Relaxed structures from a DFT study of interstitial H near the interface of SiO2 on Ge(001)

They can include metastable forms and reference structures, such as a clean host or a free molecule. Learned potentials proposed many of the starting structures, and made any amorphous part.

A periodic cell (Ge96H5O71Si30, net moment 1 μB), relaxed in HSE06:
202
Lattice="11.3532 0 0 0 11.3532 0 -0.0758 -0.4005 28.642" pbc="T T T"
Ge 0.171 4.123 0.134
O 11.244 5.875 0.312
O 5.651 11.243 0.409
Ge 9.841 10.114 0.646
Ge 6.99 6.821 0.82
Ge 4.577 10.01 1.05
Ge 6.719 1.134 1.065
Ge 3.646 3.651 1.085
Ge 1.139 6.843 1.136
Ge 2.082 1.743 1.2
H 9.226 4.413 1.568
Ge 11.168 8.589 2.176
Ge 0.11 2.692 2.296
Ge 8.385 5.461 2.308
Ge 5.689 8.286 2.32
Ge 8.442 11.266 2.283
Ge 5.479 2.728 2.407
Ge 2.681 5.457 2.421
Ge 2.928 11.196 2.417
Ge 9.834 7.02 3.613
Ge 9.87 1.349 3.661
Ge 4.163 6.94 3.71
Ge 1.322 9.835 3.68
Ge 7.094 9.766 3.73
Ge 6.954 4.138 3.763
Ge 4.239 1.254 3.908
Ge 1.314 4.111 3.885
Ge 8.432 2.724 5.121
Ge 11.221 5.611 5.132
Ge 2.728 8.385 5.1
Ge 11.282 11.266 5.112
Ge 2.769 2.686 5.247
Ge 5.568 5.557 5.176
Ge 8.476 8.361 5.15
Ge 5.677 11.168 5.207
Ge 9.826 4.169 6.547
Ge 4.165 9.775 6.55
Ge 9.887 9.808 6.548
Ge 1.322 1.282 6.6
Ge 7.072 1.279 6.585
Ge 4.188 4.131 6.616
Ge 1.33 6.979 6.563
Ge 7.018 6.971 6.562
Ge 5.626 2.699 7.995
Ge 11.262 2.747 7.956
Ge 2.749 5.554 7.989
Ge 8.422 5.557 7.991
Ge 5.589 8.373 7.964
Ge 11.288 8.402 7.996
Ge 2.755 11.206 7.977
Ge 8.473 11.211 7.986
Ge 4.181 1.272 9.391
Ge 9.872 1.316 9.371
Ge 1.336 4.13 9.406
Ge 7.03 4.13 9.417
Ge 4.186 6.966 9.394
Ge 9.849 6.975 9.411
Ge 1.343 9.819 9.423
Ge 7.004 9.799 9.374
Ge 5.594 -0.15 10.808
Ge 11.274 -0.072 10.805
Ge 2.761 2.688 10.81
Ge 8.454 2.694 10.803
Ge 5.596 5.545 10.813
Ge 11.279 5.55 10.823
Ge 2.786 8.398 10.799
Ge 8.411 8.405 10.812
Ge 7.032 1.261 12.202
Ge 4.199 4.096 12.213
Ge 9.879 4.087 12.225
Ge 1.369 6.996 12.195
Ge 6.99 6.985 12.24
Ge 9.806 9.893 12.188
Ge 1.342 1.297 12.273
Ge 4.175 9.804 12.257
Ge 11.285 8.507 13.499
Ge 5.634 2.653 13.614
Ge 2.788 5.538 13.584
Ge 8.431 5.517 13.566
Ge 2.733 -0.157 13.688
Ge 8.392 -0.109 13.71
Ge 11.277 2.695 13.718
Ge 5.562 8.387 13.703
Ge 9.91 7.001 14.801
Ge 7.064 4.075 15.003
Ge 4.169 1.278 15.052
Ge 1.329 4.222 15.059
Ge 4.126 6.955 15.096
Ge 1.321 9.769 15.117
Ge 9.835 1.282 15.167
Ge 6.959 9.799 15.151
Ge 0.373 6.194 16.181
Ge 3.025 3.016 16.307
Ge 5.465 5.31 16.333
Ge 2.225 7.86 16.34
Ge 8.685 8.47 16.265
Ge 8.78 3.077 16.432
Ge 5.523 -0.098 16.546
Ge 10.994 10.922 16.516
H 9.861 4.149 16.58
O 9.921 9.569 16.837
O 4.206 4.201 16.886
O 6.618 1.012 17.373
O 10.871 6.085 17.74
O 2.407 2.355 17.837
O 6.429 5.705 17.775
O 8.248 7.647 17.752
H 2.513 8.177 17.805
O 4.593 10.459 17.85
O 8.354 2.732 18.122
O 5.691 8.119 18.121
O 11.276 0.009 18.215
Si 6.913 7.096 18.446
Si 7.034 1.951 18.623
O 1.266 4.542 18.738
Si 5.168 9.404 18.942
O 5.868 2.981 19.009
Si 2.198 3.293 19.131
Si 0.135 5.611 19.148
O 8.956 10.596 19.366
Si 10.557 10.763 19.541
O 3.557 3.928 19.684
O 6.414 10.01 19.741
O 0.788 6.886 19.902
O 11.088 9.284 19.899
O 7.284 1.11 19.97
O 10.356 4.905 20.038
O 7.238 7.032 20.048
O 4.067 8.9 19.991
Si 5.064 3.745 20.156
Si 7.635 10.915 20.225
O 1.572 2.442 20.352
O 5.586 5.22 20.459
O 10.853 0.404 20.779
Si 0.505 8.21 20.784
Si 6.865 5.889 21.141
O 9.542 2.65 21.209
O 8.051 4.808 21.246
Si 9.558 4.264 21.273
O 1.874 8.891 21.313
Si 3.41 8.409 21.373
O 3.378 6.787 21.502
O 5.114 2.994 21.589
O 7.855 10.657 21.796
Si 10.435 1.48 21.898
Si 1.605 2.929 21.899
O 1.68 4.572 21.851
O 11.071 7.73 22.12
Si 2.671 5.708 22.491
O 0.347 2.209 22.584
O 10.313 4.687 22.642
O 6.469 6.391 22.639
O 4.192 9.088 22.615
O 2.873 2.441 22.753
Si 4.241 3.28 22.922
O 9.656 0.705 23.085
Si 8.177 0.079 23.175
O 3.86 4.84 23.179
O 7.159 1.308 23.407
O 1.767 6.6 23.495
O 4.851 0.147 23.583
Si 0.37 7.433 23.576
Si 4.36 10.007 23.935
Si 9.913 5.181 24.115
O 8.329 5.37 24.092
Si 5.786 1.28 24.248
O 5.074 2.721 24.164
Si 7.06 6.333 24.155
O 0.626 8.856 24.28
O 10.681 6.562 24.439
O 7.98 10.381 24.382
O 7.54 7.818 24.525
O 2.922 10.17 24.634
O 5.508 9.394 24.908
Si 7.108 9.245 25.126
O 10.228 4.111 25.28
Si 1.644 9.504 25.337
O 6.162 5.735 25.385
O 6.092 1.014 25.82
O 8.315 2.413 26.052
O 0.837 10.59 26.233
O 2.207 8.314 26.278
Si 9.246 3.666 26.489
H 9.649 7.877 26.657
O 7.524 9.258 26.699
Si 6.897 2.055 26.765
O 6.044 3.446 26.835
Si 6.59 4.972 26.773
O 8.221 4.884 26.88
Si 8.665 8.49 27.571
O 10.114 3.219 27.755
Si 0.841 10.856 27.834
Si 2.49 8.374 27.859
O 1.701 0.833 28.143
O 6.016 5.735 28.088
O 7.223 1.479 28.22
O 3.989 8.859 28.173
H 3.925 3.583 28.282
O 2.181 6.942 28.497
O 1.489 9.502 28.502
O 10.769 -0.331 28.568
O 8.071 7.442 28.627

A periodic cell (Ge96H5O71Si30, charge -1), relaxed in HSE06:
202
Lattice="11.3532 0 0 0 11.3532 0 -0.0758 -0.4005 28.642" pbc="T T T"
O 8.075 7.861 0.026
O 5.602 11.167 0.425
O 11.218 5.767 0.46
H 7.23 3.868 0.718
Ge 6.838 6.832 0.737
Ge 9.853 10.078 0.686
Ge 10.241 4.363 0.859
Ge 6.642 1.087 1.074
Ge 1.98 1.839 1.146
Ge 3.641 3.663 1.112
Ge 4.494 9.996 1.129
Ge 1.075 6.82 1.201
Ge 7.978 4.89 1.621
Ge 0.044 2.774 2.334
Ge 11.091 8.543 2.288
Ge 8.428 11.271 2.274
Ge 2.682 5.469 2.44
Ge 5.681 8.3 2.375
Ge 2.815 11.26 2.407
Ge 5.405 2.657 2.464
Ge 9.627 6.863 3.492
Ge 9.881 1.335 3.668
Ge 6.977 4.084 3.696
Ge 4.169 6.935 3.738
Ge 1.292 9.826 3.678
Ge 7.129 9.765 3.76
Ge 4.164 1.213 3.939
Ge 1.305 4.145 3.93
Ge 8.461 2.736 5.113
Ge 5.64 5.562 5.138
Ge 11.185 5.693 5.094
Ge 8.554 8.347 5.133
Ge 2.726 8.395 5.106
Ge 11.281 11.259 5.125
Ge 5.67 11.158 5.204
Ge 2.757 2.7 5.27
Ge 9.858 4.198 6.529
Ge 7.051 7.004 6.544
Ge 1.313 1.29 6.613
Ge 7.071 1.295 6.565
Ge 4.229 4.144 6.588
Ge 1.327 6.979 6.562
Ge 4.168 9.773 6.559
Ge 9.882 9.82 6.564
Ge 5.635 2.706 7.988
Ge 11.257 2.761 7.958
Ge 2.778 5.567 7.968
Ge 8.43 5.566 7.974
Ge 5.598 8.367 7.961
Ge 11.297 8.414 7.995
Ge 2.758 11.212 7.977
Ge 8.472 11.234 7.983
Ge 4.191 1.277 9.384
Ge 9.872 1.33 9.374
Ge 1.358 4.138 9.387
Ge 7.043 4.141 9.406
Ge 4.198 6.967 9.396
Ge 9.858 6.979 9.401
Ge 1.349 9.825 9.425
Ge 7.011 9.805 9.364
Ge 5.603 -0.148 10.8
Ge 11.278 -0.065 10.802
Ge 2.77 2.693 10.802
Ge 8.459 2.708 10.802
Ge 5.609 5.546 10.811
Ge 11.295 5.555 10.807
Ge 2.795 8.402 10.794
Ge 8.42 8.409 10.802
Ge 7.042 1.265 12.193
Ge 4.207 4.098 12.209
Ge 9.894 4.094 12.216
Ge 1.379 6.998 12.187
Ge 7.002 6.988 12.233
Ge 9.816 9.893 12.183
Ge 1.351 1.302 12.267
Ge 4.183 9.807 12.25
Ge 11.296 8.505 13.494
Ge 5.643 2.651 13.605
Ge 2.795 5.54 13.579
Ge 8.447 5.522 13.56
Ge 2.742 -0.155 13.683
Ge 8.404 -0.105 13.702
Ge 11.287 2.7 13.712
Ge 5.568 8.386 13.692
Ge 9.924 7.001 14.801
Ge 4.18 1.278 15.047
Ge 7.075 4.074 14.989
Ge 1.335 4.226 15.058
Ge 4.132 6.957 15.091
Ge 1.332 9.766 15.112
Ge 6.965 9.8 15.131
Ge 9.85 1.282 15.163
Ge 0.378 6.191 16.195
Ge 8.694 8.479 16.243
Ge 3.037 3.018 16.296
Ge 5.475 5.309 16.315
Ge 2.233 7.859 16.343
Ge 8.789 3.076 16.422
Ge 5.536 -0.106 16.535
Ge 11.009 10.919 16.513
H 9.867 4.151 16.578
O 9.919 9.58 16.835
O 4.217 4.204 16.881
O 6.649 0.986 17.366
O 8.255 7.655 17.73
O 2.426 2.352 17.831
O 6.447 5.7 17.755
O 10.874 6.069 17.758
H 2.525 8.181 17.807
O 4.611 10.453 17.849
O 8.369 2.725 18.116
O 5.697 8.106 18.13
O -0.048 -0.021 18.221
Si 6.931 7.089 18.428
Si 7.052 1.936 18.61
O 1.288 4.54 18.735
Si 5.182 9.399 18.942
O 5.874 2.959 18.98
Si 2.217 3.288 19.123
Si 0.153 5.598 19.161
O 8.972 10.594 19.359
Si 10.573 10.743 19.543
O 3.575 3.926 19.68
O 6.432 10.001 19.74
O 0.806 6.877 19.908
O 11.083 9.26 19.92
O 7.297 1.103 19.964
O 7.282 7.012 20.023
O 4.077 8.908 19.995
Si 5.088 3.732 20.132
O 10.402 4.884 20.078
Si 7.652 10.909 20.22
O 1.588 2.435 20.341
O 5.627 5.201 20.432
O 10.874 0.382 20.781
Si 0.516 8.193 20.799
Si 6.904 5.874 21.117
O 9.564 2.625 21.218
O 8.087 4.793 21.247
Si 9.59 4.239 21.303
O 1.884 8.885 21.316
Si 3.421 8.403 21.372
O 3.39 6.778 21.48
O 5.141 2.976 21.561
O 1.693 4.56 21.846
O 7.881 10.644 21.788
Si 10.457 1.454 21.904
Si 1.624 2.916 21.89
O 11.095 7.697 22.137
Si 2.692 5.697 22.475
O 0.377 2.181 22.579
O 6.501 6.399 22.599
O 4.202 9.069 22.621
O 2.9 2.43 22.73
O 10.332 4.627 22.689
Si 4.269 3.269 22.893
O 9.679 0.677 23.09
O 3.892 4.83 23.14
Si 8.196 0.056 23.176
O 7.181 1.29 23.396
O 4.864 0.138 23.547
O 1.805 6.584 23.493
Si 0.401 7.403 23.595
Si 4.363 10.007 23.932
O 5.102 2.715 24.132
O 8.357 5.391 24.078
Si 7.065 6.321 24.125
Si 5.799 1.267 24.222
Si 9.929 5.149 24.159
O 0.652 8.828 24.291
O 7.985 10.356 24.375
O 10.73 6.516 24.461
O 7.508 7.804 24.541
O 2.921 10.184 24.615
O 5.506 9.409 24.918
Si 7.104 9.238 25.143
O 10.191 4.094 25.349
O 6.13 5.661 25.281
Si 1.659 9.505 25.345
O 6.075 1.005 25.792
O 8.287 2.41 26.098
O 0.828 10.589 26.216
O 2.253 8.339 26.289
Si 9.202 3.668 26.565
Si 6.519 4.976 26.721
H 9.604 7.831 26.702
O 7.527 9.263 26.707
Si 6.853 2.039 26.772
O 6.002 3.437 26.835
O 8.153 4.897 26.883
Si 8.641 8.483 27.616
Si 0.809 10.866 27.821
O 10.032 3.262 27.872
O 5.89 5.869 27.913
Si 2.425 8.338 27.892
O 1.647 0.861 28.11
O 7.129 1.381 28.195
H 3.967 3.593 28.323
O 3.928 8.71 28.313
O 1.955 6.911 28.433
O 10.731 -0.355 28.544
O 1.481 9.532 28.493

A periodic cell (Ge192H9O142Si60, charge +1), relaxed in HSE06:
403
Lattice="11.3532 11.3532 0 -11.3532 11.3532 0 -0.0758 -0.4005 28.642" pbc="T T T"
O -0.029 5.709 0.372
O -5.739 11.208 0.352
O 5.63 11.228 0.362
O -0.046 16.978 0.37
Ge -1.518 10.133 0.608
Ge 9.814 10.112 0.64
Ge -4.423 6.873 0.8
Ge -4.407 18.253 0.785
Ge -1.078 4.383 0.881
Ge 3.631 3.683 1.024
Ge -6.857 10.031 1.047
Ge 4.505 10.058 1.035
Ge -4.673 12.438 1.036
Ge 6.694 12.47 1.032
Ge 3.669 15.053 1.036
Ge 1.129 6.799 1.134
Ge -9.37 13.19 1.091
Ge 2.03 13.201 1.09
Ge -1.073 15.752 1.075
Ge 1.119 18.127 1.106
Ge -0.19 8.592 2.143
Ge -0.194 19.92 2.139
Ge -2.919 5.474 2.152
Ge -2.969 16.862 2.213
Ge 0.049 2.737 2.296
Ge -5.708 8.327 2.322
Ge 5.65 8.35 2.312
Ge -2.923 11.247 2.267
Ge 8.437 11.28 2.275
Ge -5.905 14.075 2.339
Ge 2.712 5.466 2.408
Ge -8.515 11.283 2.359
Ge 2.849 11.287 2.37
Ge 0.087 14.025 2.355
Ge 5.471 14.084 2.364
Ge 2.713 16.824 2.405
Ge -1.548 7.035 3.573
Ge 1.319 9.839 3.642
Ge -1.529 18.391 3.605
Ge 1.319 21.184 3.636
Ge 4.187 6.938 3.698
Ge -4.265 9.758 3.723
Ge 7.095 9.78 3.716
Ge -1.485 12.65 3.679
Ge 9.889 12.688 3.658
Ge -4.357 15.446 3.668
Ge 7.027 15.477 3.654
Ge 4.177 18.298 3.714
Ge 1.321 4.122 3.87
Ge -7.142 12.619 3.864
Ge 4.219 12.63 3.87
Ge 1.335 15.487 3.888
Ge -0.139 5.629 5.099
Ge -2.879 8.356 5.146
Ge 2.741 8.396 5.072
Ge -0.062 11.235 5.117
Ge 11.287 11.245 5.095
Ge -2.911 14.066 5.104
Ge 8.448 14.076 5.095
Ge -5.734 16.891 5.119
Ge 5.626 16.89 5.114
Ge -0.137 16.974 5.125
Ge 2.73 19.749 5.082
Ge -5.693 11.179 5.169
Ge 5.662 11.182 5.175
Ge -8.585 14.048 5.229
Ge 2.777 14.046 5.245
Ge -2.889 19.722 5.15
Ge -1.521 4.177 6.52
Ge -4.328 6.957 6.544
Ge 1.328 6.991 6.53
Ge 7.025 6.955 6.544
Ge -7.185 9.783 6.53
Ge -1.466 9.796 6.542
Ge 4.17 9.782 6.529
Ge -1.525 15.52 6.531
Ge 1.329 18.347 6.546
Ge -1.462 21.162 6.536
Ge 1.329 1.275 6.577
Ge -4.294 12.631 6.558
Ge 1.327 12.631 6.588
Ge 7.066 12.64 6.552
Ge -7.144 15.485 6.575
Ge 4.22 15.491 6.579
Ge -0.089 2.744 7.933
Ge -5.763 8.367 7.943
Ge 5.59 8.366 7.943
Ge -0.09 14.095 7.945
Ge -2.923 5.551 7.984
Ge 2.761 5.56 7.951
Ge -0.061 8.396 7.992
Ge -8.595 11.205 7.968
Ge -2.886 11.211 7.967
Ge 2.761 11.203 7.971
Ge 8.467 11.216 7.965
Ge -5.727 14.053 7.981
Ge 5.631 14.052 7.983
Ge -2.925 16.904 7.987
Ge 2.766 16.912 7.957
Ge -0.068 19.756 7.994
Ge 1.349 4.126 9.373
Ge -1.497 6.967 9.403
Ge 4.186 6.962 9.375
Ge -4.347 9.792 9.355
Ge 1.348 9.815 9.416
Ge 7.007 9.793 9.352
Ge -7.167 12.623 9.379
Ge 4.189 12.622 9.38
Ge -1.483 12.662 9.357
Ge 9.873 12.667 9.351
Ge -4.322 15.476 9.408
Ge 1.351 15.481 9.377
Ge 7.036 15.478 9.408
Ge -1.499 18.323 9.404
Ge 4.189 18.317 9.379
Ge 1.348 21.171 9.415
Ge -0.082 -0.076 10.798
Ge 2.764 2.687 10.799
Ge -0.059 5.539 10.808
Ge 5.595 5.541 10.805
Ge -8.566 8.391 10.793
Ge -2.94 8.399 10.803
Ge 2.789 8.388 10.794
Ge 8.41 8.4 10.804
Ge -5.754 11.196 10.8
Ge 5.601 11.193 10.8
Ge -0.081 11.274 10.8
Ge -2.895 14.04 10.798
Ge 2.766 14.038 10.8
Ge 8.46 14.039 10.799
Ge -0.059 16.896 10.807
Ge 5.599 16.894 10.807
Ge -1.46 4.079 12.215
Ge 4.2 4.091 12.208
Ge -4.362 6.981 12.235
Ge 1.377 6.98 12.191
Ge 6.989 6.98 12.233
Ge -7.173 9.796 12.247
Ge 4.181 9.794 12.248
Ge -1.545 9.881 12.182
Ge 9.807 9.883 12.18
Ge -4.314 12.604 12.193
Ge 7.042 12.601 12.193
Ge -1.462 15.433 12.212
Ge 4.202 15.442 12.207
Ge 1.376 18.336 12.19
Ge 1.345 1.294 12.261
Ge 1.346 12.645 12.261
Ge -0.068 8.485 13.497
Ge -0.07 19.841 13.496
Ge -2.916 5.505 13.558
Ge 2.792 5.526 13.592
Ge -5.717 13.995 13.609
Ge 5.638 13.991 13.608
Ge -2.917 16.858 13.556
Ge 2.792 16.881 13.586
Ge -0.072 2.684 13.72
Ge -5.789 8.383 13.704
Ge 5.563 8.379 13.706
Ge -8.615 11.19 13.682
Ge -2.958 11.231 13.708
Ge 2.74 11.189 13.683
Ge 8.396 11.229 13.71
Ge -0.073 14.038 13.715
Ge -1.439 6.979 14.808
Ge -1.441 18.333 14.804
Ge -4.282 4.061 14.993
Ge -7.183 12.623 15.046
Ge 4.175 12.62 15.048
Ge -4.282 15.419 14.994
Ge 1.325 4.213 15.069
Ge 4.128 6.945 15.103
Ge 1.328 9.75 15.105
Ge -4.387 9.789 15.147
Ge 6.968 9.781 15.148
Ge 1.326 15.566 15.06
Ge 4.129 18.3 15.096
Ge 1.327 21.104 15.104
Ge -1.512 1.265 15.164
Ge -1.513 12.621 15.16
Ge 0.365 6.175 16.21
Ge 0.367 17.528 16.2
Ge 3.035 3.006 16.314
Ge 5.479 5.301 16.342
Ge 2.227 7.851 16.349
Ge -2.662 8.455 16.265
Ge 3.034 14.36 16.306
Ge 5.475 16.654 16.332
Ge 2.228 19.203 16.343
Ge -2.663 19.802 16.272
Ge -2.565 3.064 16.422
Ge -2.566 14.419 16.42
Ge -0.35 10.902 16.51
Ge 11.002 10.897 16.515
Ge 5.535 11.243 16.541
Ge -5.82 11.254 16.54
H -1.478 4.133 16.562
H -1.476 15.487 16.558
O -1.44 9.566 16.841
O -1.437 20.91 16.844
O 4.229 4.179 16.882
O 4.219 15.541 16.878
O -4.734 12.37 17.371
O 6.632 12.35 17.369
O -4.924 5.692 17.782
O -0.488 6.039 17.769
O -3.098 7.631 17.75
H 2.523 8.188 17.808
O -6.749 10.448 17.837
O 4.607 10.437 17.839
O 2.431 13.696 17.841
O -4.922 17.038 17.797
O -0.49 17.391 17.758
O -3.095 18.977 17.759
H 2.523 19.537 17.803
O 2.441 2.342 17.851
O -2.987 2.725 18.112
O -5.65 8.107 18.129
O 5.709 8.098 18.145
O -2.989 14.087 18.112
O -0.056 -0.028 18.213
O -0.06 11.337 18.208
Si -4.431 7.081 18.451
Si 6.929 7.073 18.465
Si -4.306 13.305 18.62
Si 7.047 13.296 18.615
O 1.261 4.498 18.76
O 1.261 15.858 18.758
Si -6.178 9.398 18.935
Si 5.176 9.392 18.943
O -5.465 14.335 19.025
O 5.877 14.325 18.994
Si 2.232 3.279 19.146
Si 2.226 14.631 19.137
Si 0.149 5.583 19.177
Si 0.147 16.942 19.166
O -2.386 10.579 19.355
O 8.961 10.59 19.351
Si -0.784 10.736 19.531
Si 10.562 10.743 19.538
O 3.582 3.965 19.667
O -4.937 10.011 19.738
O 6.415 10.009 19.746
O 3.577 15.303 19.667
O 0.825 6.871 19.89
O -0.261 9.256 19.892
O 0.815 18.233 19.879
O -0.283 20.615 19.921
O -7.291 8.903 19.976
O 4.063 8.895 19.984
O -4.044 12.458 19.962
O 7.298 12.46 19.965
O -0.953 4.907 20.123
O -4.096 7.014 20.052
Si 5.08 15.086 20.146
O -0.959 16.27 20.115
O -4.083 18.356 20.068
Si -3.705 10.907 20.21
Si 7.644 10.911 20.215
Si -6.277 15.096 20.166
O 1.655 2.412 20.38
O 1.637 13.764 20.367
O 5.622 16.546 20.481
O -5.733 16.554 20.513
O -0.49 0.397 20.764
Si 0.515 8.186 20.776
O -0.482 11.731 20.769
Si 0.51 19.538 20.78
O -1.797 2.638 21.236
Si -4.459 5.878 21.157
O -1.778 13.983 21.215
Si -4.449 17.225 21.175
Si -1.767 4.25 21.34
O -3.266 4.811 21.294
O 1.874 8.879 21.318
Si -1.762 15.593 21.324
O -3.263 16.147 21.308
O 1.873 20.229 21.315
Si -7.941 8.401 21.356
Si 3.413 8.405 21.368
O 3.393 6.782 21.509
O 3.39 18.13 21.478
O -6.267 14.32 21.587
O 5.105 14.308 21.565
O -3.481 10.648 21.781
O 7.874 10.645 21.783
Si -0.9 1.459 21.9
Si 1.634 2.91 21.922
O 1.703 4.555 21.862
Si -0.888 12.804 21.892
Si 1.639 14.259 21.91
O 1.699 15.904 21.856
O -0.277 7.685 22.104
O -0.265 19.015 22.113
Si 2.686 5.702 22.497
Si 2.7 17.047 22.474
O 0.37 2.182 22.582
O -7.159 9.082 22.598
O 4.199 9.096 22.602
O 0.378 13.528 22.581
O -1.034 4.623 22.738
O -4.859 6.391 22.65
O 6.529 6.373 22.683
O -1.03 15.96 22.73
O -8.475 13.795 22.822
O 2.893 13.789 22.795
Si -7.103 14.634 22.938
Si 4.269 14.624 22.913
O -1.67 12.035 23.082
O 9.686 12.021 23.085
O 3.884 4.845 23.188
Si -3.155 11.42 23.157
Si 8.2 11.414 23.163
O 3.9 16.189 23.151
O -4.16 12.663 23.396
O 7.196 12.653 23.4
O 1.776 6.59 23.499
O -6.481 11.506 23.533
O 1.807 17.936 23.492
Si 0.375 7.418 23.566
O 4.875 11.51 23.566
Si 0.409 18.76 23.566
Si -6.996 10.021 23.901
Si 4.361 10.024 23.913
O 5.126 14.087 24.147
Si -1.429 5.172 24.197
O -3.013 5.372 24.154
Si -4.289 6.329 24.173
O 0.627 8.864 24.231
Si -5.547 12.626 24.211
Si 5.818 12.636 24.23
O -6.234 14.08 24.162
Si -1.396 16.518 24.183
O -2.98 16.713 24.208
Si -4.265 17.67 24.206
O 0.646 20.202 24.234
O -3.37 10.376 24.365
O 7.982 10.357 24.362
O -0.66 6.567 24.457
O -0.611 17.889 24.468
O -3.825 7.818 24.55
O 7.533 7.803 24.6
O -8.437 10.215 24.588
O 2.916 10.204 24.597
O -5.857 9.414 24.89
O 5.496 9.4 24.897
Si -4.26 9.256 25.113
Si 7.091 9.257 25.131
Si -9.705 9.525 25.288
Si 1.632 9.532 25.284
O -1.121 4.161 25.423
O -5.217 5.735 25.384
O -1.093 15.475 25.411
O -5.174 17.048 25.422
O -5.253 12.335 25.788
O 6.107 12.375 25.806
O -3.024 13.727 26.058
O 8.304 13.817 26.066
O 2.19 8.36 26.246
O -10.548 10.587 26.178
O 0.805 10.623 26.165
O 2.239 19.702 26.229
Si -2.169 15.011 26.499
Si -2.146 3.706 26.59
H -1.749 7.875 26.632
H -1.689 19.348 26.605
O -3.849 9.305 26.687
O 7.497 9.321 26.707
Si -4.812 4.991 26.785
Si -4.47 13.356 26.755
Si 6.887 13.426 26.759
Si -4.799 16.294 26.818
O -3.184 4.93 26.941
O -5.303 14.753 26.851
O 6.017 14.808 26.852
O -3.153 16.19 26.99
Si -2.718 8.514 27.546
Si 8.649 8.528 27.537
Si 2.414 8.389 27.834
Si -10.555 10.855 27.777
Si 0.797 10.897 27.761
Si 2.421 19.697 27.823
O -1.413 3.248 27.944
O -1.384 14.477 27.917
H -1.302 13.511 27.972
O 5.961 5.686 28.126
O -5.407 5.769 28.083
O -9.705 12.196 28.067
O 1.625 12.253 28.056
H 3.901 3.632 28.225
O -7.432 8.739 28.244
O 3.916 8.827 28.203
O -4.093 12.772 28.197
O 7.214 12.834 28.209
H 3.923 14.995 28.233
O 2.035 6.952 28.416
O 1.978 18.25 28.35
O -9.899 9.508 28.453
O 1.435 9.558 28.455
O 10.726 11.005 28.518
O -0.649 11.088 28.473
O -3.295 18.711 28.463
O -3.332 7.495 28.617
